Calculated properties

When a Ga dangling bond (backed by three N) with added Cl near the interface of Si3N4 on the polar faces of Al0.25Ga0.75N (0.6 Å into the Al0.25Ga0.75N from interface 1, the metal face, (0001), of Al0.25Ga0.75N against Si3N4) is calculated with HSE06 (remark: one site in one model; shallow levels aren't counted; a lower structure may be missing; the passivant also bonds to other atoms; the carrier is trapped on other atoms nearby), the thermodynamically stable charge state for E_F at the Al₀.₂₅Ga₀.₇₅N valence band maximum is 1 e and the lowest-energy charge state with the Fermi level at the Al₀.₂₅Ga₀.₇₅N CBM is 0.00 e.